β-Si₃N₄(0001) with surface densities of 6.0 nm⁻² for NH₂ and 6.0 nm⁻² for NH, band of the antisymmetric C-H stretch of CH3 bonded to N (the higher in wavenumber of 2 such; 3 modes per cell) at the reacting site after the step N-H* + SiMe2(NMe2)2 → N-SiMe(NMe2)2* + CH4, cell area 1.5 nm² / r2SCAN+rVV10 (remark: not checked against measurements; the product may have lower forms) / infrared band strength per cell for out-of-plane polarisation 2.5 km/mol
Si(100)-(2×1), with one OH and one H on each dimer, and every OH on the same side of the row, band of the bend of OH bonded to Si (one mode per cell) at the reacting site after the step O-H* + HfCl4 → O-HfCl3* + HCl, 1.2 nm² cell / rev-vdW-DF2 (remark: not checked against measurements; the product may have lower forms) / infrared band strength per cell for out-of-plane polarisation 15 km/mol
amorphous SiO2 with 4.1 OH per nm², band of the rock of CH3 bonded to N (the lower in wavenumber of 2 such; 3 modes per cell) at the reacting site after the step O-H* + SiMe3(NMe2) → O-SiMe2(NMe2)* + CH4, 1.5 nm² cell / r2SCAN+rVV10 (remark: not checked against measurements; one small patch, and a learned potential made the glass; noisy force constants; the product may have lower forms) / infrared band strength per cell for out-of-plane polarisation 100 km/mol
hydroxylated α-Al₂O₃(11̄02) with terminal and bridging OH densities of 4.1 and 4.1 nm⁻², band of the bend of OH bonded to three Al (the higher in wavenumber of 2 such; 5 modes per cell), cell area 1.2 nm² / rev-vdW-DF2 (remark: not checked against measurements) / infrared band strength per cell for out-of-plane polarisation 4.7 km/mol
otherwise hydrogen-saturated 2×1 germanium (001) surface, band of the symmetric Si-H stretch of SiH3 bonded to Ge (2 modes per cell) at the reacting site after the step Si2H6(g) → SiH3* + SiH3* (at the two atoms of one dimer (bare Ge and bare Ge)), cell area 2.6 nm² / r2SCAN+rVV10 (remark: not checked against measurements; this method's intensities are noisy on Si and Ge, and weak ones by twofold or more; the product may have lower forms) / infrared band strength per cell for out-of-plane polarisation 40 km/mol
bare AlN(10-10), band of the Al-O stretch of O bonded to Al and Mo (mixed with the Mo-O stretch of O bonded to Al and Mo; motion of the slab's own bonds; one mode per cell) at the reacting site after the step MoO2Cl2 → MoO2Cl* + Cl*, cell area 0.9 nm² / PBEsol (remark: not checked against measurements; the product may have lower forms; rough, from few k-points) / IR intensity per cell summed over both in-plane directions 2.0 km/mol